We ran PBEsol on HSE06 geometries on an iron-on-gallium substitution complexed with a lithium-on-gallium substitution in monoclinic gallium oxide (charge 0, spin 5/2, on the Ga site with 4 O at a mean 1.84 Å and the Ga site with 6 O at a mean 2.00 Å, about C1 symmetry, nucleus: Fe with 6 O at 1.73 to 2.11 Å, part of the defect and with the most spin) (remark: transition-metal guests' couplings missed their lab check; not a gapped ground state in this method; the orbital term is left out, and may be large) and found that its isotropic ⁵⁷Fe hyperfine coupling a is -12.0 MHz and its axial ⁵⁷Fe hyperfine coupling b (A∥ = a + 2b) is -3.76 MHz.

We ran HSE06 on r2SCAN+rVV10 geometries on a polar o-phase (Pca21) Hf<sub>0.5</sub>Zr<sub>0.5</sub>O<sub>2</sub> (100) film with 6 layers of metal ions and vacuum on both sides (each surface takes up 1 O as peroxide per 26 Å² cell, polar direction c, Hf and Zr ordered in alternate layers) (remark: not checked against measurements; the bare film is only metastable) and found that its energy change from the bare film (per O added as a peroxide, taking up O2, negative if favorable) is 0.246 eV and its change in ionisation energy from the bare film (from the bulk band edge, mean of both faces) is -0.13 eV.

We ran DFT (LDA) on rutile TiO2 with 2 Ga for Ti and 2 interstitial Li in 8 formula units (lowest arrangement found, stress-free, space group C2, the ideal rutile cell's axes a ≤ b, single domain at 0 K and fixed strain) (remark: the same calculation in r2SCAN+rVV10 missed its lab check; functionals give different forms of the rutile cell; undoped rutile TiO2 comes out much too soft) and found that its lowest principal static permittivity is 41.4.

When the band of the Hf-O stretch of O bonded to two Hf (mixed with the antisymmetric Hf-O stretch of O bonded to four Hf; one mode per cell) at the reacting site after the step O-H* + Hf(OMe)4 → O-Hf(OMe)3* + MeOH on hydroxylated monoclinic HfO2(-111), with 2.3 terminal OH and 2.3 bridging OH per nm² (1.3 nm² cell) is calculated with rev-vdW-DF2 (remark: the product may have lower forms), the mean length of the stretching bonds is 2.066 Å.

When a C atom (in C4H10GaO3; bonded to 2 H, O and C) of the adsorbed product of the step O-GaEt2* + O3 → O-GaEt(OOOEt)* (earlier: GaEt3 binds at O-H and loses Et as C2H6) on OH-terminated α-cristobalite SiO<sub>2</sub>(101) bearing 4.9 single Si–OH groups per square nanometer (at a coverage of 0.61/nm²) is calculated with HSE06 ΔSCF on r2SCAN+rVV10 geometries (remark: its lab check passed, but had no case like this; the product may have lower forms), the core-level C 1s binding energy (from the vacuum level of the adsorbate-free surface, calibrated to one measured line) is 291.44 eV.

We ran harmonic transition-state theory on RPBE//rev-vdW-DF2 on the reaction CHCCHCHC* → CCHCHC* + CH* on Al-terminated Ni2Al3(10-11) and found that its log10 of the forward rate constant in s⁻¹ (200 °C) is -1.8, its log10 of the forward rate constant in s⁻¹ (300 °C) is 0.8, its log10 of the forward rate constant in s⁻¹ (400 °C) is 2.6 and its log10 of the backward rate constant in s⁻¹ (300 °C, per site at unit coverages) is -4.8.

When an O atom (of a hydroxyl; neighbours Ga at 1.90 Å (which has 5 O), Zn at 2.02 Å (4 O); H at 0.973 Å; 0.97 Å from the defect) at interstitial H (charge +1; as a hydroxyl; nearest metals Ga at 2.4 Å, Ga at 2.4 Å, Zn at 2.5 Å, Zn at 2.6 Å and Zn at 2.9 Å) in Ga-Zn-O in the amorphous phase (Ga:Zn at. ratio 1:1) is calculated with DFT-r2SCAN (remark: not checked against measurements; a learned potential made the glass; without the cell's charged background, about 0.2 eV higher per unit of positive charge; with the core hole its sign may differ), the initial-state O 1s binding-energy shift (relative to its element's mean in the defect-free film) is 0.48 eV and the initial-state O 1s binding-energy shift (relative to the same atom without the defect) is 1.32 eV.

We ran DFT-r2SCAN on a hafnium-on-lanthanum substitution complexed with a strontium-on-lanthanum substitution in hexagonal lanthanum oxide (-2 charge state, on the oxygen site with 4 lanthanum neighbors between 2.37 and 2.45 Å) (remark: such values missed their lab check) and found that its initial-state O 1s binding-energy shift from the perfect crystal (one atom 1.3 Å from the defect's centre) is -0.17 eV, its initial-state O 1s binding-energy shift from the perfect crystal (one atom 2.2 Å from the defect's centre) is 0.02 eV, its initial-state O 1s binding-energy shift from the perfect crystal (one atom 2.3 Å from the defect's centre) is -0.53 eV, its initial-state O 1s binding-energy shift from the perfect crystal (one atom 2.7 Å from the defect's centre) is -0.03 eV, its initial-state O 1s binding-energy shift from the perfect crystal (one atom 3.1 Å from the defect's centre, the lower in value of 2 sorts there) is -0.33 eV and its initial-state O 1s binding-energy shift from the perfect crystal (one atom 3.1 Å from the defect's centre, the higher in value of 2 sorts there) is 0.06 eV.

We ran DFT-HSE06 on gold in an interstitial position in alpha-beryllium oxide (remark: a lower state may be missing; the carriers may be the host's own; a charge may not be stable; a further charge may be stable; this method missed its lab check) and found that its highest stable charge is 4 e.

We ran DFT-r2SCAN on an O atom (bonded to 3 Ga and 1 Zn at 1.88 to 2.49 Å) in amorphous oxide with a metal composition of In:Ga:Zn = 1:4:1 (defect-free, melt-quenched sample 3) (remark: such values missed their lab check; a learned potential made the glass) and found that its quadrupole coupling C_Q of ¹⁷O is 5.63 MHz and its field-gradient asymmetry η is 0.50.

When an ordered monolayer of the thiol C12H10S (R-SH → RS* + H*, R = biphenyl-4-yl, H* on a surface anion) on bare AlN(10-10) is calculated with rev-vdW-DF2 (remark: not checked against measurements; a small difference, which magnifies errors), the reaction energy per added molecule (on going from 2.59 to 3.24 per nm², negative if favourable) is -4.0 eV and the reaction energy per added molecule (on going from 3.24 to 4.32 per nm², negative if favourable) is -3.2 eV.

We ran DFT-r2SCAN on platinum diffusion by exchange with a vacancy in niobium diboride (NbB<sub>2</sub>) (P6/mmm) (substituting for Nb, as a complex with a vacant Nb site) (remark: this method missed its lab check; the ideal crystal is unstable in this method) and found that its activation energy of diffusion at a fixed vacancy concentration is 4.44 eV.